Computed values

Ge3Ir2Se3 (space group #148)
functional: r²SCAN+rVV10
heaviest directional mass among electrons and holes: 0.53 m0

Cd3SnP2S2 (space group #26)
functional: r²SCAN+rVV10
net magnetic moment μ: 0.0 μB per atom